formula & symmetry & system & method & remark & result \\
\hline
amorphous InGaZnO4 & - & O atom (bonded to 3 Ga; 2.63 Å from the defect) at an O vacancy holding one H (charge -1; as H on metal; the missing O was bonded to 1 In, 2 Ga and 1 Zn; nearest metals Zn at 1.9 Å, Ga at 1.9 Å, In at 2.5 Å, Ga at 2.9 Å and Ga at 3.1 Å) & HSE06 on r²SCAN geometries & such values missed their lab check; a learned potential made the glass; it may ionize in a larger cell; metals trap two of the electrons, and in HSE06 such forms are almost never as stable as charge +1; includes a lasting rearrangement of the glass & quadrupole coupling C_Q of ¹⁷O 5.72 MHz \\
planar-constrained hexagonal h-ZnO doped with Ga on 12.5% of cation sites and charge-balanced by 6.25% cation vacancies & - & fully relaxed, single Zn₃₉Ga₆O₄₈ SQS & DFT-r2SCAN & not checked against measurements & energy relative to the wurtzite phase 74.8 meV per formula unit \\
gas-phase dissociation PdH(hfac)⁺ (rearranged) → PdH⁺ + hfac & - & hfac: hexafluoroacetylacetonato & ωB97M-V//ωB97X-D3(BJ) & not checked against measurements & dissociation energy at 0 K 3.88 eV \\
pristine p(2×2)-reconstructed Si₀.₅Ge₀.₅(100) slab with tilted dimers after O adsorption at 19.6 per nm² & - & removal of one surface atom as Ge(g), 1.23 nm² supercell & rev-vdW-DF2//r²SCAN+rVV10 & not checked against measurements; a rebuilt layer, which a real surface needn't reach; an upper bound; one random arrangement of the alloy & removal energy (at the easiest site found, with any ligands taken from the surface) 3.94 eV \\
MFM capacitor of wurtzite-structure Al₀.₆₇Sc₀.₃₃N (0001) on Mo(110) and under W(110), with the electrodes shorted & - & 8 cation planes thick, ordered alloy with zigzag chains of the rarer cation, bcc Mo and bcc W strained to fit the film, abrupt single-domain model, polarized toward the top interface & PBEsol on r²SCAN+rVV10 geometries & the same calculation in HSE06 missed its lab check & electron barrier (interface that the polarization points away from) 0.86 eV; electron barrier (interface that the polarization points toward) 1.24 eV; hole barrier (interface that the polarization points away from) 2.01 eV; hole barrier (interface that the polarization points toward) 1.63 eV \\
(La,Ti):Hf₀.₅Zr₀.₅O₂, tetragonal P42/nmc, 12.5% La plus 6.25% Ti cation-site substitution with compensating vacancies on 3.12% of O sites & - & fully relaxed, single Hf₁₃Zr₁₃La₄Ti₂O₆₂ SQS & DFT-HSE06 & not checked against measurements; the tetragonal cell is distorted, and is tetragonal only on average & mean optical permittivity 4.54 \\
cubic Ir & Fm-3m & rhodium atoms randomly occupying iridium lattice sites, 5.8 for every 100 atomic sites of the perfect crystal & r²SCAN on PBEsol geometries & - & density of states at the Fermi level 0.85 states/(eV atom) \\
wet-etch cleavage of the Si-C bond of SiF₃-C₆H₅ by OH⁻ in water (cluster stand-in for an as-deposited or plasma-exposed low-k film) & - & microsolvated by 3 extra waters, 1 mol/L etchant, associative route & ωB97M-V/SMD//B3LYP-D4 & this method missed its lab check & Gibbs energy of the first intermediate relative to the separated reactants (adduct, 25 °C) -66.3 kJ/mol; Gibbs energy of the second transition state relative to the separated reactants (Si-O forms, 25 °C) -27.6 kJ/mol; Gibbs energy of the second intermediate relative to the separated reactants (adduct, 25 °C) -27.9 kJ/mol; Gibbs energy of the third transition state relative to the separated reactants (Si-C breaks and H transfer, 25 °C) 65.6 kJ/mol; Gibbs energy of the product complex relative to the separated reactants (25 °C) -166.0 kJ/mol \\
ligand exchange Nb(N(CH₃)₂)5(g) + SiH₂Cl₂(g) → Nb(N(CH₃)₂)4Cl(g) + SiH₂ClN(CH₃)₂(g) & - & - & transition-state theory with Eckart tunneling on PBE0-D3(BJ)//ωB97X-D3(BJ) & not checked against measurements & log10 of the rate constant in cm³ molecule⁻¹ s⁻¹ (100 °C, high-pressure limit) -19.9; log10 of the rate constant in cm³ molecule⁻¹ s⁻¹ (200 °C, high-pressure limit) -19.3; log10 of the rate constant in cm³ molecule⁻¹ s⁻¹ (300 °C, high-pressure limit) -18.9; log10 of the rate constant in cm³ molecule⁻¹ s⁻¹ (400 °C, high-pressure limit) -18.6 \\
a-SiO₂ (4.1 OH/nm²) & - & band of the rock of CH2 bonded to C and N (mixed with the rock of CH3 bonded to C; the lower in wavenumber of 2 such; 2 modes per cell) at the reacting site before the step O-H* + (O)2Hf(NEtMe)2* → (O)3Hf(NEtMe)* + HNEtMe (earlier: Hf(NEtMe)4 binds at O-H and loses NEtMe as HNEtMe, then the grafted group loses NEtMe as HNEtMe to another O-H), 1.5 nm² surface cell & rev-vdW-DF2 & not checked against measurements; one small patch, and a learned potential made the glass & infrared intensity (per cell, field normal to the surface) 0.2 km/mol \\
4-layer MoS₂ with AbA CaC AbA BaB stacking & - & stacking notation starts at the bottom, capitals mark anions & rev-vdW-DF2 & not checked against measurements; this method probably binds layers somewhat too strongly & interlayer binding energy (per interface) 22.69 meV/Å² \\
monoclinic WO₃ & P2₁/c & Mn_W center & DFT-r2SCAN & - & Bader charge of the Mn atom (defect charge -2) 2.08 e; Bader charge of the Mn atom (defect charge -4) 1.99 e \\
In-Zn-O in the amorphous phase (In:Zn at. ratio 1:2) & - & O atom (bonded to 3 In; 3.58 Å from the defect) at an O vacancy holding one H (charge -1; as H on metal; the missing O was bonded to 2 In and 2 Zn; nearest metals Zn at 1.9 Å, In at 2.1 Å, Zn at 2.4 Å, In at 2.5 Å and Zn at 2.9 Å) & LAK on r²SCAN geometries & such values missed their lab check; a learned potential made the glass; it may ionize in a larger cell; metals trap two of the electrons, and in HSE06 such forms are almost never as stable as charge +1; includes a lasting rearrangement of the glass & quadrupole coupling C_Q of ¹⁷O 4.85 MHz \\
perovskite-type SrTiO₃ & - & (111) film at 0% biaxial strain, space group Cc, pseudocubic axes a ≤ b ≤ c & DFT-PBEsol & the same calculation in r2SCAN+rVV10 missed its lab check; functionals disagree on whether it's polar; the cell is polar, so this may be a frozen ferroelectric's response; its symmetry isn't settled; r2SCAN+rVV10 missed a lab check of how strain shifts anatase's soft mode; omits the quantum motion that keeps real SrTiO3 non-polar & soft-mode share of the ionic permittivity along a 0.32; soft-mode share of the ionic permittivity along b 0.32 \\
ligand-exchange pathway from GeH₂Cl₂ + BH₃ to GeH₃Cl + BH₂Cl in the gas phase & - & - & transition-state theory with Eckart tunneling on CCSD(T)//ωB97X-D3(BJ) & not checked against measurements; its basis overbinds saddles with such heavy atoms, so the barrier is probably too low & log10 of the rate constant in cm³ molecule⁻¹ s⁻¹ (100 °C, high-pressure limit) -19.4; log10 of the rate constant in cm³ molecule⁻¹ s⁻¹ (200 °C, high-pressure limit) -18.0; log10 of the rate constant in cm³ molecule⁻¹ s⁻¹ (300 °C, high-pressure limit) -17.2; log10 of the rate constant in cm³ molecule⁻¹ s⁻¹ (400 °C, high-pressure limit) -16.5 \\
tetragonal ordered Ga₀.₅Al₀.₅Sb & P-4m2 & Pt_Al center, alloy with an ordered atomic arrangement & DD-RSH-CAM & may be too deep & zero phonon line (electron capture at charge 0) 0.69 eV; relaxation energy (electron capture at charge 0) 0.15 eV; mean phonon energy (electron capture at charge 0) 15 meV; lower bound on the Huang Rhys factor (electron capture at charge 0) 10.1; classical barrier to nonradiative capture (electron capture at charge 0) 0.50 eV; emission peak if radiative (electron capture at charge 0) 0.54 eV \\
the transition state of the gas-phase protolysis RhF6 + (CH3)3CNH2 → Rh((CH3)3CNH)F5 + HF & - & quartet path & ωB97X-D3(BJ) & - & H-F distance (forming bond) 0.97 Å; H-F Mayer bond order (forming bond) 0.86 \\
CH₃C* dissociating to CH₂C* + H* on Al/Cu-terminated θ-CuAl₂(101) & - & - & harmonic transition-state theory on RPBE//rev-vdW-DF2 & the surface itself rearranges & log10 of the backward rate constant in s⁻¹ (300 °C, per site at unit coverages) 4.6 \\
Al7BN8 & Cm & Co on B's site, an ordered alloy, in the growth that favours it most, with chemical potentials relative to the elements of 0 eV for Co and -1.72 eV for B & r²SCAN with HSE06 band edges & the host itself is unstable; the chemical potentials are unsure; not checked against measurements & formation energy with Fermi level at valence band top (charge +2) -1.16 eV; formation energy with Fermi level at valence band top (charge +1) -0.89 eV; formation energy with Fermi level at valence band top (charge 0) 0.00 eV; formation energy with Fermi level at valence band top (charge -1) 2.04 eV; formation energy with Fermi level at valence band top (charge -2) 6.80 eV; formation energy with Fermi level at valence band top (charge -3) 12.32 eV \\
4H-SiC & P63mc & Be on C's site, 4H polytype, charge -2, on the C site with 4 Si at 1.89 Å, atom: Si with 3 C at 1.91 to 1.92 Å and 1 Be at 1.95 Å, 1.9 Å from the defect & HSE06 ΔSCF on r²SCAN geometries & such values missed their lab check; metastable, as the same atoms form a lower defect; the frozen core may make Si's shifts 10 to 20% too large & core-level Si 2p binding-energy shift (relative to the same site in the perfect crystal) -2.25 eV; core-level Si 2p binding-energy shift (relative to the mean over Si's sites in the perfect crystal) -2.23 eV \\
α-AlF3(01-12) with one added AlF3 unit & - & reaction Al(PEt3)* + PEt3(g) → Al(PEt3)2* at the added Al atom (originally bonded to 5 F), 1.92 nm² cell & rev-vdW-DF2//r²SCAN+rVV10 & not checked against measurements; a state may be metastable & reaction energy of the ligand's uptake -1.53 eV \\
the aqueous cleavage of the Si-C bond of Si(OH)2F-CH2SiH3 (a cluster model of SiC or SiCO) by water (helped by ethylenediamine) & - & 3 further explicit waters, etchant at 1 mol/L, an alternative to the lowest path found, associative path & PBE0-D3(BJ)/SMD//B3LYP-D4 & this method missed its lab check & Gibbs energy barrier at 25 °C (largest rise from the reactants or any minimum reached first) 119.0 kJ/mol \\
Ge–H hydrolysis of GeH₃-H (aqueous, NH₃-assisted) & - & 3 additional explicit water molecules, 1 M etchant, direct pathway without adduct formation & ωB97M-V/C-PCM//B3LYP-D4 & this method missed its lab check; ωB97M-V's barriers for Ge and SiGe are far above those from measured etch rates & Gibbs energy barrier at 25 °C (largest rise from the reactants or any minimum reached first) 153.0 kJ/mol; log10 of the Eyring rate per bond in s⁻¹ (25 °C, 1 mol/L of etchant) -14.0 \\
5-layer stack of H-MoTe2 in AbA BcB CaC AbA CaC stacking & - & stacking notation starts at the bottom, capitals mark anions & r²SCAN+rVV10 & not checked against measurements & valence band maximum relative to the vacuum above (at Γ) -4.974 eV; share of the valence band maximum on layer 1 from the bottom 0.00 %; share of the valence band maximum on layer 2 from the bottom 6 %; share of the valence band maximum on layer 3 from the bottom 32 %; share of the valence band maximum on layer 4 from the bottom 49 %; share of the valence band maximum on layer 5 from the bottom 12 % \\
a-In–Ga–Zn–O with cation ratio In:Ga:Zn = 3:2:1 & - & Ga atom (bonded to 4 O at 1.84 to 1.86 Å), melt-quench model no. 4, without defects & LAK on r²SCAN geometries & such values missed their lab check; a learned potential made the glass & quadrupole coupling C_Q of ⁷¹Ga -10.6 MHz \\
HfO2 & Pca21 & Ti on Hf's site next to Zr on Hf's site, charge +1, spin 1/2, about C1 symmetry, nucleus: Ti with 7 O at 1.88 to 2.27 Å, part of the defect, 2.15 Å from the atom with the most spin & DD-PBE0 on HSE06 geometries & a lower, rearranged state exists; the electron may be partly the host's own & net spin on the atom (in its Voronoi cell) -0.036 electrons \\
monoclinic ZrO₂ & - & Nb_Zr–Sr_Zr center, charge -2, spin 1/2, about C1 symmetry, nucleus: Sr with 7 O at 2.29 to 2.48 Å, part of the defect, 3.34 Å from the atom with the most spin & DFT-HSE06 & the isotropic part lacks core polarization & principal ⁸⁷Sr hyperfine value (smallest in size) -0.18 MHz; principal ⁸⁷Sr hyperfine value (middle in size) -0.20 MHz; principal ⁸⁷Sr hyperfine value (largest in size) -0.55 MHz \\
alpha-Al2O3 & R-3c & Mg on Al's site next to Mg on Al's site, charge +1, spin 3/2, about C1 symmetry & DD-PBE0 on HSE06 geometries & the ground state is unsure & net spin on all the Al atoms -0.05 electrons; net spin on all the Mg atoms 0.01 electrons; net spin on all the O atoms 3.04 electrons \\
amorphous In-Zn oxide (In:Zn = 1:3) & - & Zn atom (bonded to 5 O at 1.96 to 2.16 Å), defect-free, quenched sample 6 & LAK on r²SCAN geometries & such values missed their lab check; a learned potential made the glass & quadrupole coupling C_Q of ⁶⁷Zn 26.0 MHz \\
Zr(NEtMe)4 adsorbed on bare C54-TiSi2(001) & - & 0.64 intact molecules per nm² & r²SCAN+rVV10 & the thin slab distorts; the surface is metastable, as it has a lower form & shortest bond from adsorbate C to surface Ti 2.73 Å; largest change in Zr-N bond length on adsorption 0.367 Å; largest change in C-N bond length on adsorption 0.039 Å; largest change in C-H bond length on adsorption -0.017 Å \\
AlN (P63mc) with C on 2.78% of the Al sites (1.3×10²¹ cm⁻³) & - & periodic array of neutral dopants, at the undoped r2SCAN lattice, site symmetry m, no spin-orbit coupling & TASK on r²SCAN geometries & not checked against measurements & theoretical mean energy of the lowest majority-spin impurity band in the gap (above the valence band edge) 0.92 eV; theoretical bottom of the lowest majority-spin impurity band in the gap (above the valence band edge) 0.82 eV; theoretical top of the lowest majority-spin impurity band in the gap (above the valence band edge) 0.99 eV; filling of the lowest majority-spin impurity band in the gap 100 %; share on C of the lowest majority-spin impurity band in the gap 0.0 %; share on C's neighbors of the lowest majority-spin impurity band in the gap 70 % \\
cubic BAs & - & Mnᵢ center, minimum-energy geometry along the jump path & DFT-r2SCAN & not checked against measurements & relaxation volume (charge 0) 10.7 Å³ \\